Simulation summary

crystal  space group  method  largest local spin magnetic moment μ_spin [μB]
Ni₅La₂Si₄  Fmmm, no. 69  DFT-PBE  0.000